First-principles data

Q: What does r2SCAN+rVV10 give for In2Te2S (R3m)?
A: The volumetric mass density is 5.52 g cm⁻³, the energy relative to competing phases is 47 meV per atom and the E_coh per atom is 3.17 eV per atom.

Task: estimate the r2SCAN+rVV10 result for LaBiF6 (#38).
Answer: volumetric mass density 7.06 g cm⁻³, energy relative to competing phases 25 meV per atom and E_coh per atom 5.10 eV per atom

Q: What does r²SCAN give for CaInF5 (#15)?
A: The volumetric mass density is 5.03 g cm⁻³, the energy relative to competing phases is 11 meV per atom and the E_coh per atom is 4.68 eV per atom.

Q: What does r2SCAN+rVV10 give for Cs3Sb2Br9 (P-3m1)?
A: The volumetric mass density is 4.41 g cm⁻³, the energy relative to competing phases is -34 meV per atom and the E_coh per atom is 2.87 eV per atom.

Q: What does r2SCAN+rVV10 give for RuC4O4F6 (#2)?
A: The volumetric mass density is 2.98 g cm⁻³, the energy relative to competing phases is 134 meV per atom and the E_coh per atom is 5.05 eV per atom.

Q: What does r²SCAN give for Tm5RuIn4 (#123)?
A: The volumetric mass density is 9.78 g cm⁻³, the energy relative to competing phases is -1 meV per atom and the DOS at EF is 0.43 per eV per atom.

Task: estimate the r2SCAN+rVV10 result for Li4BaSb2 (#166).
Answer: volumetric mass density 3.95 g cm⁻³, energy relative to competing phases -13 meV per atom and E_coh per atom 2.96 eV per atom

Q: What does r²SCAN give for Li2MgGeTe4 (#82)?
A: The volumetric mass density is 4.09 g cm⁻³, the energy relative to competing phases is 8 meV per atom and the E_coh per atom is 2.96 eV per atom.

Q: What does GGA-PBEsol give for C54 TiGe2 (Fddd)?
A: The volumetric mass density is 6.90 g cm⁻³, the energy relative to competing phases is -60 meV per atom and the DOS at EF is 0.36 per eV per atom.
Experiment gives TiGe2 (Fddd) a density of 6.69 g/cm³ (TiSi2 type, X-ray).

Task: estimate the r²SCAN result for ε-TiO.
Answer: volumetric mass density 5.17 g cm⁻³, energy relative to competing phases -70 meV per atom, E_coh per atom 6.57 eV per atom and DOS at EF 0.09 per eV per atom
When TiO (Fm-3m) is measured, the density is 4.96 g/cm³ (14% vacancies on both cation and anion sites). When TiO (phase not stated) is measured, the cohesive energy is 1238.8 kJ/mol (atomisation enthalpy at 298 K).

Task: estimate the r²SCAN result for CuGaCr4Se8 (#216).
Answer: volumetric mass density 5.59 g cm⁻³, energy relative to competing phases -25 meV per atom, E_coh per atom 3.71 eV per atom and DOS at EF 0.01 per eV per atom

Task: estimate the r2SCAN+rVV10 result for CrS2 (#164).
Answer: volumetric mass density 3.73 g cm⁻³, energy relative to competing phases 120 meV per atom, E_coh per atom 4.06 eV per atom and DOS at EF 0.52 per eV per atom

Q: What does r²SCAN give for BaGdSb (#129)?
A: The volumetric mass density is 6.32 g cm⁻³, the energy relative to competing phases is -3 meV per atom, the E_coh per atom is 3.94 eV per atom and the DOS at EF is 0.43 per eV per atom.

Q: What does r²SCAN give for monoclinic Y2O3 (C2/m)?
A: The volumetric mass density is 5.45 g cm⁻³, the energy relative to competing phases is 34 meV per atom and the E_coh per atom is 7.19 eV per atom.
As measured, it has a density of 5.43 g/cm³ (monoclinic). As measured, Y2O3 (cubic, Ia-3) has a cohesive energy of 7.2726 eV per atom (0 K).

Q: What does r²SCAN give for Y3Ni6Zn5 (#71)?
A: The volumetric mass density is 7.24 g cm⁻³, the energy relative to competing phases is 29 meV per atom, the E_coh per atom is 3.79 eV per atom and the DOS at EF is 0.62 per eV per atom.

Task: estimate the r²SCAN result for Ca3LaCr2Ti2O12 (#1).
Answer: volumetric mass density 4.85 g cm⁻³, energy relative to competing phases 7 meV per atom and E_coh per atom 6.22 eV per atom

Q: What does r2SCAN+rVV10 give for Rb2SnI6 (#225)?
A: The volumetric mass density is 4.58 g cm⁻³, the energy relative to competing phases is 11 meV per atom and the E_coh per atom is 2.54 eV per atom.

Q: What does r²SCAN give for V5Co (Cmmm)?
A: The volumetric mass density is 6.83 g cm⁻³, the energy relative to competing phases is 22 meV per atom, the E_coh per atom is 4.77 eV per atom and the DOS at EF is 0.90 per eV per atom.

Task: estimate the r²SCAN result for ZnBe3Te4 (P-43m).
Answer: volumetric mass density 5.19 g cm⁻³, energy relative to competing phases 17 meV per atom and E_coh per atom 3.22 eV per atom

Q: What does r²SCAN give for VTcGa (#123)?
A: The volumetric mass density is 8.55 g cm⁻³, the energy relative to competing phases is 164 meV per atom, the E_coh per atom is 4.84 eV per atom and the DOS at EF is 0.84 per eV per atom.

Q: What does r²SCAN give for epsilon-TiH2?
A: The volumetric mass density is 3.89 g cm⁻³, the energy relative to competing phases is -58 meV per atom, the E_coh per atom is 3.66 eV per atom and the DOS at EF is 0.29 per eV per atom.
Measurements on it find a density of 3.9 g/cm³ (tetragonal). Measurements on TiH2 (phase not stated) find a cohesive energy of 3.59 eV per atom.

Q: What does r²SCAN give for PrMn2Si2 (#139)?
A: The volumetric mass density is 5.65 g cm⁻³, the energy relative to competing phases is -82 meV per atom and the DOS at EF is 0.61 per eV per atom.
In experiments on PrMn2Si2 (I4/mmm), the density is 5.94 g/cm³ (ThCr2Si2 type, powder, 293 K, from lattice constants, neutron diffraction).

Task: estimate the r²SCAN result for Sc4Mn4Si7 (#139) (spin-unpolarized).
Answer: volumetric mass density 4.63 g cm⁻³, E_coh per atom 4.65 eV per atom and DOS at EF 0.597 per eV per atom
Measurements on Sc4Mn4Si7 (Zr4Co4Ge7 type, I4/mmm) find a density of 4.44 g/cm³ (X-ray density, X-ray diffraction).

Q: What does r²SCAN give for calcite-type ScBO3 (#167)?
A: The volumetric mass density is 3.44 g cm⁻³, the energy relative to competing phases is -18 meV per atom and the E_coh per atom is 7.02 eV per atom.
In the lab, ScBO3 (R-3c) shows a density of 3.47 g/cm³ (calcite, X-ray).